Calculations on Be3Zn3S4Se2 (space group Cm, No. 8) (+1% uniaxial deformation along [001]) with DFT (PBEsol) yield a hole mass (harmonic mean over directions) of 0.401 m_e.

With PBE+D3(BJ), we obtain for NaLiSe2 (space group P-6m2) a hole mass (harmonic mean over directions) of 0.954 m_e.

With PBE+D4, we obtain for Al2SeS (space group P-6m2) a hole mass (harmonic mean over directions) of 0.512 m_e, a shear modulus (Hill average) of 20.28 GPa, a Young's modulus (Hill average) of 50.60 GPa, an elastic constant C11 of 103.1 GPa and an elastic constant C12 of 28.27 GPa.

With DFT (LDA), we obtain for 4H-SiC (space group P6_3mc, No. 186) (+0.8% uniaxial deformation along [1-100]) a hole mass (harmonic mean over directions) of 0.794 m_e. Measurements on unstrained SiC (4H, P63mc) find a hole mass of 1 m_e (300 K).